Computed values

crystal & space group & functional & remark & LO phonon at Γ [cm⁻¹] & experiment \\
\hline
sulvanite Cu$_{3}$VS$_{4}$ & - & r2SCAN meta-GGA & the highest of several & 460 & - \\
WOCl4 & I4 & BLYP & the highest of several in any direction & 866 & - \\
wurtzite CdS & P63mc & revPBE+D3 & the highest of several in any direction & 296 & zone-centre LO phonon 306.9 cm⁻¹ (wurtzite, single crystal, 77 K, E1, Raman scattering) \\
double perovskite Cs2NaFeCl6 & Fm-3m & r2SCAN+D4 & the highest of several; with HSE06's ε∞ & 298 & - \\
zircon-type HoPO$_{4}$ & - & BLYP & the highest of several in any direction & 1117 & - \\
Aurivillius-phase SrBi$_{2}$Nb$_{2}$O$_{9}$ & Cmc2$_{1}$, #36 & r2SCANh & the highest of several in any direction & 904 & - \\
rock-salt TiN & - & B3LYP & the same as its TO mode, since it is a metal in this method & 509 & - \\
α-GaN & - & revPBE+D3 & the highest of several in any direction & 720 & zone-centre LO phonon 740 cm⁻¹ (wurtzite, single crystal, 298 K, E1, Raman scattering) \\
cubic Ag$_{2}$MoO$_{4}$ & - & r2SCANh & the highest of several & 887 & - \\
Ca(OH)$_{2}$ & P$\bar{3}$m1, #164 & PBE+D3 & the highest of several in any direction & 3710 & - \\
FePS$_{3}$ & C2/m, #12 & DFT (PBE) & the highest of several in any direction & 563 & - \\
alpha-KLuW$_{2}$O$_{8}$ & - & HSE06 hybrid DFT & the highest of several in any direction & 967 & - \\
rutile-type ZnF$_{2}$ & - & HSE06+D3 & the highest of several in any direction & 510 & - \\
monoclinic MgWO$_{4}$ & - & PBE+U & the highest of several in any direction & 885 & - \\
cubic perovskite KMgF$_{3}$ & - & RPBE & the highest of several & 481 & - \\
FeSb$_{2}$O$_{4}$ & P4$_{2}$/mbc, #135 & DFT (PBE) & the highest of several in any direction & 657 & - \\
trippkeite (CuAs$_{2}$O$_{4}$) & - & r2SCAN+D4 & the highest of several in any direction; with HSE06's ε∞ & 780 & - \\
bismuthinite (Bi2S3) & Pnma & r2SCANh & the highest of several in any direction & 314 & - \\
chalcopyrite AgGaS$_{2}$ & - & HSEsol & the highest of several in any direction & 404 & - \\
chalcopyrite CuInS2 & I-42d & r2SCAN+D3 & the highest of several in any direction & 345 & - \\
α-Cr$_{2}$O$_{3}$ & - & r2SCAN+U, with HSE06's ε∞ & the highest of several in any direction & 751 & - \\
α-KHF$_{2}$ & I4/mcm, #140 & RPBE & the highest of several in any direction & 1620 & - \\
delafossite LaCuO2 & R-3m & BLYP & the highest of several in any direction & 647 & - \\
Cs$_{2}$SO$_{4}$ & Pnma, #62 & PBE0 & the highest of several in any direction & 1180 & - \\
perovskite KCuF$_{3}$ & I4/mcm, #140 & r2SCAN meta-GGA & the highest of several in any direction; with HSE06's ε∞ & 565 & - \\
CaWO$_{4}$ & I4$_{1}$/a, #88 & DFT (PBE) & the highest of several in any direction & 870 & - \\
cubic perovskite KCoF$_{3}$ & - & PBE+U & the highest of several & 474 & - \\
rutile MnF$_{2}$ & P4$_{2}$/mnm, #136 & r2SCAN+rVV10 & the highest of several in any direction; with HSE06's ε∞ & 516 & - \\
corundum-type Mg4Ta2O9 & P-3c1 & BLYP & the highest of several in any direction & 766 & - \\
Cs$_{2}$SnI$_{6}$ & Fm$\bar{3}$m, #225 & r2SCAN meta-GGA & the highest of several & 173 & - \\
zircon-type NdVO$_{4}$ & - & PBE0 & the highest of several in any direction & 979 & - \\
Ag$_{2}$WO$_{4}$ & Pnn2, #34 & r2SCANh & the highest of several in any direction & 921 & - \\